Compound & Space group & Case & Method & Remark & Result \\
\hline
orthorhombic Ca$_3$Au & Pnma & crystal structure from r2SCAN, cell edges c, a, b in order of increasing length & r²SCAN + Boltzmann transport with a constant mean free path & this method missed its lab check; the bands' parts of the mean Hall coefficient nearly cancel, so unequal scattering could change even its sign & apparent carrier conc. n$_{Hall}$ at 295 K (from magnitude of avg. R$_H$) 4.11 ×10²² cm⁻³; μ$_H$(295 K) per nm of mean free path 0.699 cm² V⁻¹ s⁻¹ \\
corundum (Al$_2$O$_3$) & - & aluminum–oxygen divacancy (V$_\text{Al}$–V$_\text{O}$), energetically preferred configuration in each charge state & HSE06 & the supercell may bias an open shell's anisotropy; not checked against measurements & ΔE$_f$ (q = +1, E$_F$ = E$_{VBM}$) at a hydrostatic volume change ΔV/V$_0$ = -1.5% 106 meV; ΔE$_f$ (q = +1, E$_F$ = E$_{VBM}$) at a hydrostatic volume change ΔV/V$_0$ = +1.5% -122 meV; formation enthalpy change of the defect in charge state +1 with -2% equibiaxial strain in the (001) plane, Fermi energy at the valence-band edge 178 meV; formation enthalpy change of the defect in charge state +1 with +2% equibiaxial strain in the (001) plane, Fermi energy at the valence-band edge -135 meV; E$_{form}$(ε = -1%) − E$_{form}$(ε = 0), uniaxial σ ∥ [100], q = +1, E$_F$ = E$_V$, lowest-energy orientation 12 meV; E$_{form}$(ε = +1%) − E$_{form}$(ε = 0), uniaxial σ ∥ [100], q = +1, E$_F$ = E$_V$, lowest-energy orientation -51 meV \\
tetragonal P42/nmc ZrO$_2$ with Ce substituting 6.25% of the cations & - & epitaxially strained to the (111) plane of the polar phase at -2% biaxial strain, in its own lowest-energy orientation, single Zr$_{30}$Ce$_2$O$_{64}$ SQS & r²SCAN+rVV10 & this method missed its lab check; functionals disagree widely & mean static dielectric constant at fixed strain 45.6; static permittivity normal to the film at fixed strain, with its fourfold axis at about 55° to the film's normal 62.2; smallest eigenvalue of the static ε$_r$ tensor at zero strain change 19.2; middle principal static relative permittivity at fixed strain 39.0; highest principal static relative permittivity at constant strain 78.6 \\
SiHCl$_3$ adsorbed on CoSi(100) exposing both Co and Si atoms & - & - & detailed balance with unit sticking on r²SCAN+rVV10//rev-vdW-DF2 & the same calculation in rev-vdW-DF2 missed its lab check on binding energies; a pose with a barely broken bond is lower; some starts fell apart, so it may be short-lived; the slab's lower magnetic state isn't used & lg(k$_{des}$/s⁻¹) at T = 200 °C 3.8; lg(k$_{des}$/s⁻¹) at T = 300 °C 6.0; lg(k$_{des}$/s⁻¹) at T = 400 °C 7.5 \\
near-interface oxygen vacancy at SiO$_2$/4H-SiC(1-100) & - & at a depth of 5.5 Å in amorphous SiO$_2$ from interface 2, 2-fold coordinated by Si & HISS & one site in one model; shallow levels aren't counted & stable charge state in the p-type limit (E$_F$ at the top of the 4H-SiC valence band) 2 e; stable defect charge in the n-type limit (E$_F$ = E$_{CBM}$) of 4H-SiC 0.00 e \\
amorphous HfO$_2$ with 6.7×10¹⁴ OH/cm² & - & BCl3 adsorbed, 1.19 nm² supercell, gas pressure 10 Pa & transition-state theory on HSE06-D3(BJ)//r²SCAN+rVV10 & not checked against measurements; includes a surface proton's move; one patch of a glass that a learned potential made & log10 of the equilibrium fractional coverage by the intact molecule at 250 °C, ignoring reactions 0.0 \\
Pt5 cluster on defective freestanding 1L-MoS$_2$, with 1 of every 16 top-face S atoms missing & - & lowest-energy isomer identified, without surface reaction & r²SCAN+rVV10 & this method missed its lab check; each separated part has a vacancy of its own & binding energy per atom relative to isolated adatoms (positive = bound) -1.14 eV; energy to remove one atom from the cluster as an isolated adatom -1.09 eV; ΔE of fission into supported clusters of size 3 and 2 0.19 eV \\
Al(111) slab with a single P-for-Al substitution at 2.4 Å depth & - & - & rev-vdW-DF2 & - & z(P) − z(top atoms of clean surface) -2.51 Å; off-site displacement of P 0.14 Å; nearest P–Al separation 2.73 Å; P Bader charge -1.57 e; maximal displacement magnitude among host atoms 0.10 Å \\
gas-phase reaction FeCp2 + HF → FeCpF + CpH & - & - & ωB97M-V//PBE0-D3(BJ) & not checked against measurements; unsure, as CCSD(T) disagrees; spin-contaminated; the products need a change of spin; the barrier from the reactants' complex may be much higher & one-step activation enthalpy at 298 K relative to the separated reactants 160.5 kJ mol⁻¹; one-step Gibbs activation energy at 298 K and 1 bar with respect to the free reactants 189 kJ mol⁻¹; one-step Gibbs activation energy at 500 K and 1 bar with respect to the free reactants 210 kJ mol⁻¹; one-step Gibbs activation energy at 700 K and 1 bar with respect to the free reactants 232 kJ mol⁻¹ \\
CaTiO$_3$ crystallized in a perovskite lattice & - & (111)-oriented film under -2% biaxial strain, space group P21/c & PBEsol & not checked against measurements & lowest non-acoustic phonon frequency at the gamma point (20-atom cell, LO-TO splitting omitted) 89 1/cm; highest optical phonon frequency at q = 0 (20-atom cell, no non-analytical correction) 818 1/cm \\
intermediate in the gas-phase ligand metathesis AlF$_3$ + Al(CH$_3$)$_2$Cl → AlClF$_2$ + Al(CH$_3$)$_2$F & - & singlet, both breaking and forming bonds present & r²SCAN-D4//ωB97X-D3(BJ) & not checked against measurements & enthalpy at 298 K with respect to the infinitely separated reactants -181.6 kJ mol⁻¹ \\
bare Mo(110) & - & N atom (in NH2; bonded to 2 H, and to 2 Mo of the surface) of the adsorbed product of the step NH3 → NH2* + H* (NH3 dissociates at a bond to H), coverage 0.89 per nm² & RPBE ΔSCF on r²SCAN+rVV10 geometries & the product may have lower forms & E$_B$(N 1s) (E$_F$ = 0, calibrated to one experimental line) 398.06 eV \\
Cu substituting for N in free-standing single-layer h-BN & - & - & rev-vdW-DF2 & the conduction band edge is a weakly bound state; such values missed their lab check & (2+/1+) double donor level below the conduction band 5.71 eV; (1+/0) donor level below the conduction band 3.60 eV; (0/1−) acceptor level below the conduction band 0.19 eV \\
gaseous Mo(CO)2 & - & name: dicarbonylmolybdenum & binary-encounter-Bethe (BEB) theory on Hartree-Fock orbitals with an ωB97M-V threshold & not checked against measurements; Hartree-Fock's electronic state may differ from DFT's; a ground state's spin is unsure & electron-impact ionization rate constant (Maxwellian EEDF, T$_e$ = 2 eV) 8.9e-16 m³/s; electron-impact ionization rate constant (Maxwellian EEDF, T$_e$ = 3 eV) 4.7e-15 m³/s; electron-impact ionization rate constant (Maxwellian EEDF, T$_e$ = 5 eV) 2.2e-14 m³/s; electron-impact ionization rate constant (Maxwellian EEDF, T$_e$ = 10 eV) 9.1e-14 m³/s \\
GaN & P63mc & wurtzite structure, under a constant hydrostatic pressure of 4 GPa, in tension along [0001], other stresses relaxed, stress and strain counted from the hydrostatic state & r2SCAN & - & [2-1-10] lateral strain at a longitudinal tensile strain of 1% -0.2 %; [2-1-10] lateral strain at a longitudinal tensile strain of 2.5% -0.5 %; [2-1-10] lateral strain at a longitudinal tensile strain of 5% -0.9 %; [2-1-10] lateral strain at a longitudinal tensile strain of 7.5% -1.2 %; [2-1-10] lateral strain at a longitudinal tensile strain of 10% -1.4 %; [2-1-10] lateral strain at a longitudinal tensile strain of 12.5% -1.5 % \\
Ti-doped polar orthorhombic Hf$_{0.5}$Zr$_{0.5}$O$_2$ (Pca2₁) with Ti on 6.25% of cation sites & - & (001)-oriented film at -1% biaxial strain, single Hf$_{15}$Zr$_{15}$Ti$_2$O$_{64}$ special quasirandom structure, lowest unconstrained polarization-switching path found for 32 formula units & HSE06 on r²SCAN+rVV10 geometries & - & theoretical E$_{gap}$ (at the transition state) 4.74 eV \\